Relaxed structures from a DFT study of an O vacancy near the interface of HfO2 on GaN(0001)

They can include metastable forms and reference structures, such as a clean host or a free molecule. Learned potentials proposed many of the starting structures, and made any amorphous part.

A periodic cell (Ga150H8Hf72N150O145, charge +1, net moment 1 μB), relaxed in HSE06:
525
Lattice="11.037 11.47 0 -11.92 11.47 0 0.3635 -0.1144 23.3649" pbc="T T T"
N -2.546 2.597 0.056
N 2.553 3.979 0.104
N -0.521 4.721 0.124
N -6.589 6.378 0.11
N 4.867 6.408 0.149
N 1.821 7.023 0.144
N -1.244 7.874 0.12
N -10.493 10.254 0.102
N 0.982 10.252 0.131
N -5.206 11.895 0.081
N 6.264 11.891 0.103
N -2.971 14.076 0.093
N 5.345 14.816 0.058
N -6.161 14.866 0.082
N 2.125 15.445 0.112
N -0.947 16.196 0.148
N 1.389 18.492 0.148
N -1.682 19.343 0.058
N 0.567 1.598 0.169
N -4.49 8.639 0.215
N 6.999 8.641 0.194
N -7.32 9.343 0.212
N 4.154 9.346 0.232
N 0.115 13.05 0.209
N -3.484 5.638 0.274
N -2.159 10.925 0.345
N 9.323 10.929 0.335
N -3.917 17.106 0.281
N 3.218 12.444 0.386
N -8.261 12.451 0.359
Ga 4.354 4.581 0.732
Ga 0.546 8.427 0.719
Ga -2.676 9.082 0.747
Ga 3.936 16.027 0.71
Ga 0.096 19.897 0.686
Ga -3.098 20.546 0.731
Ga -0.765 2.912 0.799
Ga 1.243 5.259 0.796
Ga -1.658 6.1 0.829
Ga -8.689 10.597 0.763
Ga 2.782 10.598 0.787
Ga -3.441 12.318 0.794
Ga 8.034 12.315 0.787
Ga -1.191 14.382 0.836
Ga -4.383 15.26 0.787
Ga 7.108 15.255 0.774
Ga 0.817 16.729 0.806
Ga -2.089 17.589 0.818
Ga -4.855 6.861 0.948
Ga 3.522 7.607 0.92
Ga -5.648 10.079 0.851
Ga 5.839 10.082 0.857
Ga -6.538 13.104 0.866
Ga 4.939 13.084 0.899
Ga -9.681 13.673 0.897
Ga 1.795 13.668 0.904
Ga 3.11 19.072 0.892
Ga -11.82 11.395 0.981
Ga -0.349 11.38 1.012
Ga -5.292 18.334 0.95
N -3.907 3.814 2.748
N 4.434 4.579 2.724
N 0.506 8.392 2.718
N -2.604 9.136 2.739
N 4.003 16.04 2.71
N 0.065 19.863 2.695
N -3.041 20.604 2.724
N -0.808 3.003 2.775
N 1.347 5.317 2.76
N -1.706 6.099 2.78
N 3.565 7.624 2.837
N -5.659 9.978 2.8
N 5.821 9.973 2.804
N -8.754 10.667 2.753
N 2.723 10.665 2.774
N -3.457 12.234 2.758
N 8.023 12.233 2.753
N -6.547 13.014 2.797
N 4.932 13.009 2.821
N -9.656 13.73 2.829
N 1.822 13.728 2.838
N -1.247 14.475 2.799
N -4.352 15.285 2.756
N 0.913 16.786 2.764
N -2.145 17.573 2.774
N 3.133 19.089 2.816
N -4.819 6.856 2.85
N 6.659 6.858 2.851
N -0.381 11.413 2.904
N -0.818 22.888 2.876
Ga -2.579 2.536 3.408
Ga 2.687 4.061 3.406
Ga -0.401 4.798 3.413
Ga -3.464 5.587 3.429
Ga 4.882 6.337 3.434
Ga 1.784 7.101 3.413
Ga -1.261 7.892 3.39
Ga -4.356 8.665 3.419
Ga 7.129 8.665 3.417
Ga -7.427 9.418 3.404
Ga 4.052 9.42 3.418
Ga -10.502 10.138 3.418
Ga 0.976 10.136 3.441
Ga -2.177 10.913 3.425
Ga 9.308 10.914 3.407
Ga -5.215 11.747 3.43
Ga 6.27 11.742 3.436
Ga -8.316 12.449 3.404
Ga 3.16 12.448 3.419
Ga -3.024 14.007 3.415
Ga -6.131 14.807 3.396
Ga 5.355 14.806 3.399
Ga 2.255 15.528 3.404
Ga -0.84 16.274 3.414
Ga -3.903 17.059 3.428
Ga 4.443 17.801 3.427
Ga 1.35 18.576 3.394
Ga -1.697 19.364 3.382
Ga 0.498 1.752 3.458
Ga 0.059 13.219 3.473
N 0.497 1.762 5.398
N 2.703 4.065 5.365
N -0.388 4.817 5.376
N -3.466 5.593 5.38
N 4.908 6.354 5.378
N 1.809 7.11 5.374
N -1.263 7.885 5.36
N -4.349 8.648 5.373
N 7.132 8.648 5.37
N -7.433 9.404 5.36
N 4.046 9.404 5.373
N 0.953 10.156 5.394
N -2.156 10.926 5.377
N 9.326 10.926 5.362
N -5.22 11.71 5.371
N 6.262 11.708 5.376
N -8.319 12.459 5.355
N 3.16 12.458 5.368
N 0.056 13.23 5.412
N -3.022 13.997 5.378
N 8.459 13.999 5.372
N -6.118 14.781 5.35
N 5.365 14.78 5.352
N 2.266 15.533 5.364
N -0.83 16.287 5.377
N -3.908 17.062 5.379
N 4.468 17.821 5.373
N 1.37 18.581 5.359
N -1.703 19.354 5.351
N 0.511 21.627 5.372
Ga 2.275 2.268 5.981
Ga -0.818 3.042 6.032
Ga 4.472 4.572 5.994
Ga 1.374 5.33 6.015
Ga -1.699 6.105 6.014
Ga -4.801 6.869 6.007
Ga 6.677 6.869 6.006
Ga 3.579 7.627 6.005
Ga 0.491 8.379 6.028
Ga -2.588 9.148 6.028
Ga 8.893 9.149 6.017
Ga -5.673 9.921 6
Ga 5.809 9.919 6.004
Ga -8.758 10.674 5.991
Ga 2.722 10.674 6.008
Ga -0.385 11.435 6.005
Ga 11.096 11.436 5.99
Ga -3.46 12.208 6.018
Ga 8.024 12.209 6.011
Ga -6.55 12.982 5.969
Ga 4.931 12.982 5.971
Ga 1.835 13.738 5.988
Ga -1.262 14.512 6.035
Ga -4.348 15.275 5.996
Ga 7.134 15.276 5.996
Ga 4.035 16.041 5.993
Ga 0.935 16.802 6.005
Ga -2.141 17.575 6.009
Ga 3.139 19.097 5.995
Ga 0.052 19.851 6.013
N 2.281 2.27 7.928
N 4.487 4.572 7.937
N -5.677 9.912 7.949
N -8.762 10.675 7.939
N 11.099 11.454 7.943
N -6.537 12.965 7.909
N 4.944 12.965 7.912
N 1.842 13.736 7.935
N -4.337 15.267 7.949
N 7.145 15.273 7.949
N 4.051 16.039 7.936
N -0.803 3.05 8.005
N 1.382 5.335 7.983
N -1.699 6.105 7.979
N -4.801 6.875 7.969
N 6.674 6.872 7.966
N 3.579 7.626 7.969
N 0.488 8.383 7.987
N -2.584 9.155 7.986
N 8.895 9.155 7.974
N 5.805 9.911 7.952
N 2.719 10.677 7.955
N -0.381 11.451 7.959
N -3.453 12.193 7.971
N 8.03 12.197 7.965
N -1.249 14.515 8.008
N 0.94 16.802 7.974
N -2.144 17.572 7.973
N 3.138 19.095 7.959
N 0.046 19.853 7.973
Ga -8.301 12.467 8.533
Ga 3.184 12.469 8.546
Ga -6.116 14.744 8.534
Ga 5.37 14.742 8.536
Ga 2.289 15.518 8.541
Ga 0.534 1.749 8.591
Ga 2.728 4.048 8.55
Ga -0.381 4.85 8.642
Ga -3.472 5.598 8.585
Ga 4.906 6.355 8.598
Ga 1.82 7.121 8.616
Ga -4.353 8.664 8.631
Ga 7.129 8.659 8.625
Ga -7.436 9.41 8.59
Ga 4.046 9.408 8.598
Ga 0.944 10.182 8.574
Ga -2.125 10.928 8.64
Ga 9.36 10.927 8.627
Ga -5.231 11.687 8.583
Ga 6.253 11.687 8.577
Ga 0.093 13.22 8.596
Ga -3.028 13.974 8.581
Ga 8.455 13.98 8.575
Ga -0.826 16.316 8.633
Ga -3.919 17.064 8.579
Ga 4.466 17.825 8.589
Ga 1.377 18.591 8.601
Ga -1.723 19.352 8.639
Ga 0.5 21.653 8.561
Ga -1.281 7.883 8.654
N 2.765 4.036 10.491
N -3.491 5.593 10.538
N -7.45 9.416 10.546
N 0.944 10.196 10.512
N -5.22 11.672 10.529
N 6.269 11.67 10.521
N -8.276 12.47 10.457
N 3.215 12.475 10.476
N 8.46 13.964 10.544
N -6.109 14.723 10.461
N 5.382 14.717 10.465
N 2.329 15.504 10.477
N -3.944 17.055 10.528
N 0.495 21.666 10.497
N 0.567 1.762 10.568
N 4.881 6.354 10.568
N 1.804 7.12 10.603
N -1.285 7.883 10.616
N -4.362 8.68 10.584
N 7.122 8.67 10.577
N 4.037 9.415 10.556
N -2.097 10.937 10.606
N 9.387 10.934 10.59
N 0.129 13.233 10.573
N -3.026 13.952 10.554
N -0.815 16.324 10.646
N 4.442 17.823 10.556
N 1.355 18.586 10.588
N -1.731 19.35 10.6
N -0.367 4.863 10.656
Ga -4.373 15.252 11.043
Ga 7.115 15.259 11.048
Ga 2.373 2.26 11.116
Ga -0.797 3.033 11.065
Ga 4.526 4.527 11.127
Ga 1.476 5.282 11.148
Ga -4.808 6.897 11.137
Ga 6.67 6.892 11.144
Ga 0.474 8.45 11.139
Ga -8.774 10.714 11.087
Ga 2.715 10.715 11.095
Ga 8.016 12.149 11.131
Ga 1.936 13.737 11.118
Ga -1.245 14.497 11.068
Ga 4.091 15.997 11.109
Ga 1.029 16.745 11.121
Ga 0.026 19.92 11.118
Ga 3.571 7.657 11.198
Ga 5.785 9.934 11.245
Ga -3.478 12.138 11.162
Ga -6.526 12.959 11.157
Ga 4.971 12.953 11.174
Ga 3.125 19.123 11.177
Ga -1.77 6.125 11.308
Ga -2.6 9.162 11.341
Ga 8.88 9.162 11.327
Ga -5.708 9.94 11.261
Ga -0.336 11.447 11.254
Ga 11.141 11.448 11.254
Ga -2.219 17.589 11.283
O -0.868 2.814 12.919
H -2.629 9.253 12.896
H 8.839 9.267 12.885
O -8.991 11.016 12.873
O 2.537 11.005 12.889
O -1.319 14.258 12.921
O -4.409 15.146 12.912
O 7.091 15.171 12.921
O 4.379 15.688 12.936
O 1.635 16.727 12.93
O 2.514 2.359 13.01
O 2.087 5.287 12.961
O -5.057 6.9 12.981
O 6.409 6.902 12.991
O 0.652 8.63 13.017
O 7.902 12.111 13.046
O -6.566 12.748 12.959
O 4.986 12.693 12.984
O 2.081 13.85 13.016
O -7.113 15.713 12.96
O 0.184 20.099 12.994
O 0.327 0.083 13.134
O -2.191 6.24 13.094
O 3.405 7.881 13.092
O -5.842 9.926 13.123
O 5.699 9.91 13.111
O -0.085 11.546 13.128
O -3.617 12.082 13.089
O -2.678 17.708 13.053
O 2.952 19.33 13.062
Hf 1.548 7.048 13.913
Hf -3.108 13.938 13.892
Hf 8.388 13.957 13.891
Hf 1.102 18.513 13.868
Hf 0.704 1.946 13.97
Hf 0.269 13.392 13.961
Hf -5.032 5.113 14.079
Hf -5.464 16.572 14.078
Hf -6.337 8.047 14.163
Hf 5.137 8.029 14.197
Hf -8.024 12.313 14.154
Hf 3.507 12.277 14.178
Hf 2.916 15.808 14.313
Hf 3.369 4.362 14.372
Hf -10.269 10.201 14.351
Hf 1.26 10.201 14.366
Hf 6.883 11.107 14.513
O 4.722 6.057 14.633
Hf -4.604 11.09 14.618
O -0.474 17.433 14.645
O 4.274 17.509 14.598
O -0.012 5.993 14.717
Hf -2.016 6.166 15.023
O -4.657 9.008 14.964
O 6.781 9.033 15.034
O -2.983 15.578 15.04
Hf -2.479 17.659 14.984
O 1.512 3.453 15.142
O -2.468 4.102 15.067
O 1.454 12.278 15.148
O -8.425 10.483 15.173
O 3.118 10.479 15.223
O -10.071 12.307 15.176
O 1.065 14.86 15.192
O -1.028 1.812 15.349
O -1.458 13.338 15.358
O 3.572 13.982 15.439
O 1.986 17.363 15.395
O 2.44 5.942 15.457
O 1.475 8.296 15.505
O -6.363 11.867 15.53
O -4.185 13.182 15.498
O 7.304 13.197 15.471
O -7.956 13.999 15.479
O 1.019 19.741 15.453
O -4.018 6.297 15.57
O 5.195 11.821 15.566
O -4.483 17.779 15.566
O -0.149 10.176 15.803
O 8.522 10.746 15.783
O -5.918 15.577 15.77
O 5.593 15.572 15.774
O -2.933 10.738 15.864
O -0.549 21.633 15.89
O -7.201 8.404 16.081
O 4.31 8.419 16.159
O -2.214 19.402 16.17
O -1.787 7.922 16.255
Hf 0.262 16.4 16.287
Hf 0.732 4.937 16.351
Hf -3.646 8.856 16.645
Hf 7.881 8.924 16.627
Hf 10.248 11.646 16.655
Hf -1.215 11.669 16.661
Hf -5.945 13.698 16.678
Hf 5.612 13.707 16.695
Hf -7.288 10.406 16.833
O -1.923 16.743 16.822
Hf -2.072 3.138 16.906
O -1.417 5.192 16.899
Hf 4.273 10.431 16.902
Hf -2.56 14.627 16.887
Hf 2.993 7.169 17.026
Hf 2.109 13.674 17.006
Hf 2.523 18.61 16.962
Hf 2.452 2.192 17.056
O -5.244 10.179 17.113
Hf -0.007 8.612 17.191
Hf -0.462 19.991 17.19
O 4.7 5.92 17.337
O 6.356 10.128 17.329
O 4.194 17.332 17.288
O 0.037 3.391 17.429
O 2.466 4.356 17.363
Hf -4.81 5.477 17.399
O 1.979 15.782 17.352
Hf -5.209 16.934 17.391
O 0.362 18.054 17.399
O 0.394 12.742 17.525
O 0.842 1.02 17.61
O 0.682 6.587 17.552
O -4.393 14.932 17.551
O 7.112 14.923 17.577
O -8.376 12.001 17.693
O 3.092 11.98 17.717
O -0.563 15.168 17.701
O -4.609 7.525 17.879
O 7.063 7.558 17.944
O 2.007 8.88 17.911
O 1.573 20.37 17.864
O -2.107 12.943 18.023
O 9.344 12.89 18.041
O -7.497 14.3 18.119
O 4.004 14.315 18.081
O -1.759 21.518 18.113
O -0.855 10.247 18.178
O 5.601 12.349 18.338
O -5.816 12.389 18.328
O -3.29 9.577 18.661
Hf 3.871 4.752 18.787
O -3.061 5.866 18.781
O -7.07 9.853 18.822
Hf 3.373 16.22 18.777
O -3.464 17.208 18.802
Hf -1.093 5.75 18.859
O 4.39 9.822 18.88
Hf -1.49 17.017 18.854
O 2.615 18.204 19.038
O 3.058 6.709 19.087
O -1.049 7.757 19.133
Hf -5.109 10.573 19.141
O -1.224 19.038 19.068
Hf 0.05 2.236 19.154
Hf -0.381 13.73 19.201
O 5.42 16.352 19.232
O 2.097 2.687 19.296
Hf 6.311 10.585 19.305
O 1.757 14.167 19.346
O -6.013 16.346 19.259
O -1.329 3.792 19.524
Hf -7.595 12.618 19.59
Hf 3.846 12.696 19.606
Hf -3.605 7.629 19.702
Hf -8.613 8.9 19.692
O -1.853 15.155 19.699
Hf 2.804 8.94 19.752
Hf -4.105 18.864 19.82
Hf -1.835 10.471 19.946
Hf 9.578 10.551 19.963
O -0.063 0.524 20.263
O -0.538 12.043 20.318
O -5.07 8.933 20.431
O -9.17 10.666 20.359
O 2.291 10.716 20.387
O -3.563 11.627 20.412
O 6.45 8.868 20.453
O 7.869 11.654 20.481
O -6.21 11.521 20.717
O -6.377 13.948 20.689
O 5.101 14.026 20.673
O 0.911 16.605 20.741
O -2.877 20.16 20.732
O 1.34 5.088 20.795
O 5.22 11.594 20.79
O 3.889 4.671 20.935
O 1.321 7.868 20.867
O 3.461 16.199 20.944
O 0.932 19.397 20.89
O -1.409 5.925 21.042
O -2.47 8.752 21.008
O -1.92 17.387 21.044
O -7.472 7.899 21.116
O 3.971 7.929 21.146
Hf 5.71 15.931 21.134
O 0.155 2.811 21.25
O -4.591 6.483 21.172
O 7.503 14.928 21.238
Hf -5.784 15.811 21.178
Hf -1.06 19.302 21.221
Hf -0.664 7.864 21.342
O -0.341 9.884 21.272
O -8.979 12.93 21.306
O -0.218 14.326 21.307
O -3.998 14.851 21.293
O -5.092 17.867 21.271
O -0.863 21.347 21.281
Hf 2.111 3.316 21.436
Hf 2.62 6.418 21.428
O 2.502 12.952 21.375
Hf 1.715 14.825 21.434
Hf -4.824 12.774 21.487
Hf 2.192 17.915 21.45
Hf -1.473 3.943 21.609
Hf -10.481 11.385 21.608
Hf 0.974 11.442 21.648
Hf 6.609 12.882 21.553
Hf -1.924 15.39 21.704
Hf -5.705 8.039 22.071
Hf 5.716 8.031 22.125
H -3.216 5.756 22.649
H -1.684 10.8 22.702
H 9.809 10.805 22.693
H -7.952 12.439 22.707
H 3.532 12.428 22.733
H -3.667 17.217 22.656
